Computed values

Q: What does DFT-PBEsol give for Zn replacing In in Ca5In2 (#15) (1/8 substitution)?
A: The electronic density of states near the Fermi level (within about 0.4 eV) is 0.722 states/eV per atom.

Q: What does rVV10 give for Ni substituting for Nb in 1T-NbSe2 (P-3m1) (1 in 9)?
A: The electronic density of states near the Fermi level (within about 0.4 eV) is 0.568 states/eV per atom.